| Formula | Symmetry | System | Theory | Remark | Result |
|---|---|---|---|---|---|
| PbNiF6 | R-3, no. 148 | lead-site bismuth (BiPb), 1/4 substitution | BEEF-vdW | doubtful: the moment doesn't fit the electron count, so bands are partly filled on this k-mesh | total spin magnetic moment of the cell 8.328 μB; max. atomic spin moment ms 1.694 μB |
| NiLi2O2 | P-3m1, no. 164 | (0001)-oriented surface, film thickness 9.9 Å | r2SCAN | - | max. atomic spin moment ms 1.621 μB |
| double perovskite WNiCa2O6 | - | (010)-oriented surface, film thickness 11.0 Å | r2SCAN+rVV10 | - | surface energy γ 1.70 J/m2 |
| InCu3 | I4/mmm, no. 139 | (100)-oriented surface, film thickness 9.5 Å | BEEF-vdW | - | density of electronic states g(E) within roughly 0.2 eV on either side of the Fermi level 0.351 states/eV per atom |